When Sc₂InAl₂N₅ (space group #166) is calculated with TASK, the mean electron effective mass is 0.49 electron masses.

When Cu₂InAlS₄ (space group #121) is calculated with LDA, the mean electron effective mass is 0.12 electron masses.

We ran r²SCAN+rVV10 on Mn₃HgTe₄ (space group #1) (remark: doubtful) and found that its mean electron effective mass is 0.62 electron masses.

We ran PBEsol on YScIn2N4 (space group P2/m) and found that its mean electron effective mass is 0.26 electron masses.

When SrCa₅Te₆ (space group #12) is calculated with v2-sregTM (remark: doubtful), the mean electron effective mass is 0.37 electron masses.

When LaSeS (space group #8) is calculated with r2SCAN, the mean electron effective mass is 0.59 electron masses.

When K₂CaPbBr₆ (space group #146) is calculated with r2SCAN (remark: doubtful), the mean electron effective mass is 0.85 electron masses.

When LaLuO3 (space group Pmn21) is calculated with PBEsol, the mean electron effective mass is 0.67 electron masses.

When KSeBiS (space group #8) is calculated with AM05, the mean electron effective mass is 0.73 electron masses.

We ran HSE06 on YScCu2Te4 (space group P2/m) and found that its mean electron effective mass is 0.38 electron masses.

We ran PBEsol on Rb₂GeF₆ (space group #225) (cell parameters taken from Cs₂GeF₆) and found that its mean electron effective mass is 0.65 electron masses.

We ran HSE06 on LaAsO₃ (space group #160) and found that its mean electron effective mass is 0.89 electron masses.

We ran LDA on SnTl₂Se₂O₈ (space group #166) and found that its mean electron effective mass is 0.51 electron masses.

When NaBeP (space group P4/nmm) is calculated with PBEsol (remark: doubtful), the mean electron effective mass is 0.42 electron masses.

We ran r2SCAN on KGeSb (space group #156) and found that its mean electron effective mass is 0.09 electron masses.

When BeAg₂TiSe₄ (space group #82) is calculated with r²SCAN+rVV10, the mean electron effective mass is 1.08 electron masses.

We ran r²SCAN-L on PbCaS₂ (space group #166) and found that its mean electron effective mass is 0.31 electron masses.

When MgPb₄S₅ (space group #71) is calculated with PBEsol, the mean electron effective mass is 0.21 electron masses.

When Cs₃KMoWO₈ (space group #156) is calculated with AM05, the mean electron effective mass is 3.59 electron masses.

When Hf₂ZrRu₃Fe₃Si₃ (space group #44) is calculated with PBEsol (remark: doubtful: the gap is so narrow that the bands may be inverted), the mean electron effective mass is 0.48 electron masses.

When Na₃Sr₃P₂Sb (space group #189) is calculated with HSE06, the mean electron effective mass is 0.20 electron masses.

We ran PBEsol on Cs₄H₃F (space group #139) and found that its mean electron effective mass is 0.52 electron masses.

We ran PBEsol on MgHg₂Te₃ (space group #36) and found that its mean electron effective mass is 0.04 electron masses.

We ran HSE06 on GaB2P2Sb (space group P3m1) and found that its mean electron effective mass is 0.32 electron masses.